{"compound": "LaScTiIr2", "space_group": "I-4m2", "method": "DFT (r2SCAN)", "NN Sc–Ir separation [Å]": 2.62, "NN Ti–Ir separation [Å]": 2.62, "NN La–Ir separation [Å]": 3.32}